First-principles data

At the the RPA on a reaction (on r2SCAN's orbitals) level, KFeAlH6 (space group P312) (reaction: release_H2) shows an energy to give off H2 by the RPA of 0.11 eV per molecule.

At the the RPA on a reaction (on r2SCAN's orbitals) level, H<sub>8</sub>Zr<sub>5</sub> (space group I4/m, no. 87) shows an energy to give off H2 by the RPA of 1.61 eV per molecule.

At the the RPA on a reaction (on r2SCAN's orbitals) level, MgBe2H6 (space group C2/c) (reaction: release_H2) shows an energy to give off H2 by the RPA of 0.31 eV per molecule.

According to the RPA on a reaction (on r2SCAN's orbitals), H<sub>6</sub>PtSr<sub>2</sub> (space group I4/mmm, no. 139) (reaction: release_H2) has an energy to give off H2 by the RPA of 0.15 eV per molecule.

According to the RPA on a reaction (on r2SCAN's orbitals), BaH<sub>6</sub>Pt (space group R-3m, no. 166) has an energy to give off H2 by the RPA of 0.24 eV per molecule.